Computed values

1. Cs2GeP2 (space group Ibam), -2.4% biaxial strain in the (100) plane: DFT (r2SCAN) (remark: without LO-TO splitting) highest optical phonon frequency at Γ 369 cm-1